First-principles data

H transfer to the surface (SiHCl3* → SiCl3* + H*) on the Si-terminated Mo3Si(110) slab with a preadsorbed Br layer of 7.4 atoms nm⁻², A = 1.35 nm²; optB88-vdW//rev-vdW-DF2 (remark: the same calculation in rev-vdW-DF2 missed its lab check on clean surfaces' barriers; the layer rearranges into a higher form than its reference, and a lower one may exist; DFT didn't follow the whole path; it binds differently on the clean surface; the clean surface's value is doubtful); energy of the transition state less that on the clean surface, both relative to the gas: 1.53 eV
SiH2Cl on Si-terminated NiSi2(111) with a preadsorbed CH2CHCH2 density of 5.2 × 10¹⁴ cm⁻², A = 1.15 nm²; rev-vdW-DF2 (remark: the surface itself rearranges; the layer has a lower arrangement that the search missed; the search may have missed a lower arrangement of the layer); net Bader charge on the adsorbate: -0.13 e; work function change on adsorption: 0.29 eV; highest harmonic wavenumber of the adsorbate: 2251 cm-1
a-InGaZnO (In:Ga:Zn = 5:1:3), O atom (bonded to 3 In; to 4 In without the defect; 2.92 Å from the defect) at an O vacancy (charge +2; the missing O was bonded to 2 In and 1 Ga; nearest metals In at 1.4 Å, In at 2.5 Å, Zn at 2.9 Å, Ga at 3.0 Å and Zn at 3.3 Å); r²SCAN (remark: such values missed their lab check; a learned potential made the glass; includes a lasting rearrangement of the glass); quadrupole coupling C_Q of ¹⁷O: 4.95 MHz; field-gradient asymmetry η: 0.19
MgO (magnesium oxide), Zr_Mg defect, spin-polarized, total moment 1 μB at charge state +1 and 2 μB at charge state 0; HSE (remark: from an extrapolated curve; such values missed their lab check); relaxation energy (charge 0, from the geometry of charge +1): 1.25 eV; Huang Rhys factor (charge 0, from the geometry of charge +1): 16
F-43m InSb containing 9.0×10²⁰ cm⁻³ of Ge_Sb defects (6.25% of Sb sites), periodic dopant array, charge state q = 0, cell fixed to the undoped r2SCAN+rVV10 lattice, no SOC; LAK on r2SCAN geometries (remark: not checked against measurements); shift of the valence band edge on doping (aligned at the host's cores): 0.103 eV; spectral weight kept by the valence band edge: 99 %; share of the valence band edge on Ge: 4.7 %; shift of the conduction band edge on doping (aligned at the host's cores): 0.036 eV; spectral weight kept by the conduction band edge: 100 %; share of the conduction band edge on Ge: 3.1 %
GaAs (gallium arsenide), Pd_Ga defect, lowest-energy structure taken separately for each charge; HSE (remark: the spin is unsure); transition level above valence band (0/-1): 0.61 eV; pressure coefficient of the transition level's height above the valence band (0/-1): -1 meV/GPa; pressure coefficient of the transition level's depth below the conduction band (0/-1): 118 meV/GPa
a single Ti adatom at a B step (with a triangular microfacet) of Ru(0001); transition-state theory on r2SCAN+rVV10 with PBEsol's prefactor (remark: this method missed its lab check on barriers; the program warned about an electronic state; the slab's magnetism may be an artefact; the prefactor is assumed, and may be tenfold off); rate per path of descending the step by exchange (25 °C): 340 s⁻¹; rate per path of descending the step by exchange (100 °C): 35000 s⁻¹; rate per path of descending the step by exchange (250 °C): 7.1e+06 s⁻¹; rate per path of descending the step by exchange (400 °C): 1.4e+08 s⁻¹
clean β-Mo2N(001), etch step *NH + HF(g) → F (on 1 Mo) + *NH-H (HF splitting its H-F bond; once the site has reacted with 1 HF), cell area 1.44 nm²; r2SCAN+rVV10 (remark: not checked against measurements; a higher saddle may lie on the way; r2SCAN+rVV10's magnetism here may be an artefact; the saddle covers only a later part of the step; the surface is metastable, as it has a lower form); activation barrier (from the adsorbed state): 0.73 eV; transition-state energy (relative to the separated reactants): -0.24 eV
reaction I2* → 2 I* on Si-terminated MnP-type RhSi(011) (axes b < a < c) precovered with 8.8 Cl per nm², A = 1.58 nm²; RPBE//rev-vdW-DF2 (remark: the saddle has no imaginary mode on a rigid slab; any barrier to entering the layer is left out); energy of the transition state relative to the gas-phase reactant: 1.52 eV
α-cristobalite SiO2(101) surface with 4.9 F atoms per nm², one impact of a neutral 50 eV Ar atom, normal incidence, impact parameters 0.67 Å to F (0.9 Å above the surface) and 1.21 Å to Si (0.6 Å below), slab at 0 K, depth measured from the topmost host atom, positive inward; r2SCAN molecular dynamics (remark: one trajectory, not a mean); distance from the projectile to its nearest atom (at 0.8 fs): 3.24 Å; distance from the projectile to its nearest atom (at 5 fs): 2.60 Å; distance from the projectile to its nearest atom (at 9.2 fs): 1.99 Å; distance from the projectile to its nearest atom (at 13.4 fs): 1.51 Å; distance from the projectile to its nearest atom (at 16.1 fs): 1.40 Å; distance from the projectile to its nearest atom (at 19.2 fs): 1.53 Å
the reaction Rh(CH2CHCHCH2)(Cp)* + O* → Rh(cyclo[CCHCHCHCH])(CH2CHCHCH2)* + OH* on Rh(111) precovered with 10.2 O per nm², 1.57 nm² cell; r2SCAN+rVV10//rev-vdW-DF2 (remark: the same calculation in rev-vdW-DF2 missed its lab check on clean surfaces' barriers; an adsorbate's ring lies on the surface, and has nearly left its metal; the barrier may be too high, as the path starts above the reactants' lowest state; the slab's lower magnetic state isn't used); activation barrier from the separately adsorbed reactants: 2.20 eV
isolated Hf(ads) at step B (triangular microfacet) of Pd(111); transition-state theory on RPBE with PBEsol's prefactor (remark: the same calculation in r2SCAN+rVV10 missed its lab check on barriers; the adatom is metastable, as it's lower once it enters or rearranges the surface; the slab's magnetism may be an artefact); rate per path of descending the step by a hop (25 °C): 7.5e-10 s⁻¹; rate per path of descending the step by a hop (100 °C): 1.4e-05 s⁻¹; rate per path of descending the step by a hop (250 °C): 0.96 s⁻¹; rate per path of descending the step by a hop (400 °C): 470 s⁻¹